DFT results

Formula  Symmetry  Theory  Remark  Result
tetragonal ordered Zr0.5Ti0.25Hf0.25N  I4/mmm, tetragonal  DFT-PBEsol  -  mean density of states in a window of roughly ±0.2 eV centred on E_F 0.357 states/eV per atom; Voigt–Reuss–Hill shear modulus 167.6 GPa; E_Hill 417.7 GPa; c11 597.5 GPa; c12 115.3 GPa; c13 114.4 GPa
rhombohedral B5Bi2As2Sb  R3m, rhombohedral  HISS  -  electron effective mass m* 0.29 m₀
orthorhombic ordered Mg0.5Zn0.5Pd  Cmmm, orthorhombic  DFT-r2SCAN  -  volume per atom 14.7 A^3/atom
tetragonal RhSn2  I4/mcm, tetragonal  DFT-PBEsol  -  c-axis resistivity–mean free path product 20.01 10⁻¹⁶ Ω m²
hexagonal NiCN2 (nickel carbodiimide)  P-6m2, hexagonal  DFT-HSE06  -  maximum site-projected spin moment 1.585 μ_B
tetragonal FeNiZn2  P4/mmm, tetragonal  SevenNet-0 (machine-learned potential)  doubtful: it relaxed to a cell whose proportions differ from the given one's by over 8%  bulk elastic modulus 134 GPa
TaSi2C3  I-4m2  SCAN  -  mean density of states in a window of roughly ±0.2 eV centred on E_F 0.362 states/eV per atom
cubic Al4SbBi3  P-43m, cubic  DFT (LDA)  doubtful: the gap is so narrow that the bands may be inverted  electron effective mass m* 0.02 m₀